Calculated properties

* CdTe (F4̄3m), in tension along [111], other stresses relaxed: r²SCAN minimum phonon frequency over q-points commensurate with a small supercell at a tensile strain of 15% (excluding acoustic modes at Γ, imaginary given as negative) 0.73 THz
* Ir (Fm3̄m), in compression along [111], other stresses relaxed: r²SCAN lowest phonon frequency at 8% compressive strain (small-supercell wavevectors, translational modes excluded, negative if imaginary) 1.91 THz
* NbLiO₃ (R3c), LiNbO3-type structure, in shear on (0001) along [-1100], other stresses relaxed: r²SCAN min. phonon freq. (17.5% shear strain, small-supercell q-points, excl. Γ acoustic modes, imaginary if < 0) 2.74 THz
* La₂O₃ (P3̄m1), A-type structure, in shear on (10-11) along [-12-10], other stresses relaxed: r²SCAN (remark: the indices depend on the axes' setting, which may be turned 180° about c from the usual one) min. phonon freq. (24.5% shear strain, small-supercell q-points, excl. Γ acoustic modes, imaginary if < 0) 1.20 THz
* C (Fd3̄m), in uniaxial strain normal to (100), lateral lattice held: r²SCAN minimum phonon frequency over q-points commensurate with a small supercell at a tensile strain of 21% (excluding acoustic modes at Γ, imaginary given as negative) 15.44 THz, minimum phonon frequency over q-points commensurate with a small supercell at a tensile strain of 30% (excluding acoustic modes at Γ, imaginary given as negative) 8.43 THz
* GaN (P6₃mc), wurtzite structure, in shear on (10-10) along [0001], other stresses relaxed: r²SCAN min. phonon freq. (21% shear strain, small-supercell q-points, excl. Γ acoustic modes, imaginary if < 0) 2.54 THz, min. phonon freq. (31.5% shear strain, small-supercell q-points, excl. Γ acoustic modes, imaginary if < 0) 1.27 THz
* Cu (Fm3̄m), in compression along [100], other stresses relaxed: r²SCAN lowest phonon frequency at 7% compressive strain (small-supercell wavevectors, translational modes excluded, negative if imaginary) 2.53 THz
* CoSi₂ (Fm3̄m), fluorite-type structure, in shear on (001) along [100], other stresses relaxed: r²SCAN (remark: past the first instability in r2SCAN) min. phonon freq. (10.5% shear strain, small-supercell q-points, excl. Γ acoustic modes, imaginary if < 0) -2.03 THz, min. phonon freq. (14% shear strain, small-supercell q-points, excl. Γ acoustic modes, imaginary if < 0) -3.53 THz, min. phonon freq. (17.5% shear strain, small-supercell q-points, excl. Γ acoustic modes, imaginary if < 0) -4.97 THz, min. phonon freq. (28% shear strain, small-supercell q-points, excl. Γ acoustic modes, imaginary if < 0) -6.22 THz